DFT results

In2La3 [I4/mmm, tetragonal] | hybrid DFT (HSE06) | enthalpy of formation: -0.45 eV/atom
Ag3Zn [Pmmm, orthorhombic], on the lattice of MgAg3 | DFT (PBEsol) | resistivity ρ at 300 K: 5.2 μΩ cm